DFT results

Task: estimate the TASK result for missing O atom near the interface of amorphous ZrO₂ with amorphous Al₂O₃ (within a-ZrO₂, 3.2 Å beyond interface 1, first shell of 3 Zr) (remark: one site in one model; a metastable level in HSE06; the glass itself may hold the carrier; the same calculation in HSE06 missed its lab check).
Answer: thermodynamic charge-state transition energy (+1/0) measured from the valence band top of amorphous ZrO₂ 4.01 eV